{"formula": "Ba₅In intermetallic", "sg": "No. 123", "case": "biaxial ε_∥ = -2.4%, (100) plane", "xc": "PBEsol", "density of states within about 0.2 eV of the Fermi energy [states/eV per atom]": 1.506, "ΔE vs. the undeformed cell [meV atom⁻¹]": 4.681, "average of the two in-plane principal stresses (tension taken as positive) [GPa]": -0.607}
{"formula": "InAl₃N₃As", "sg": "No. 160", "case": "biaxial ε_∥ = -0.75%, (0001) plane", "xc": "PBEsol", "density of states within about 0.2 eV of the Fermi energy [states/eV per atom]": 0.131, "ΔE vs. the undeformed cell [meV atom⁻¹]": 0.917, "average of the two in-plane principal stresses (tension taken as positive) [GPa]": -1.686}